1. rhombohedral As3MgO6Rb (R3, rhombohedral): MACE-MPA-0 (machine-learned potential) (remark: without LO-TO splitting) highest Γ-point phonon frequency 819 cm-1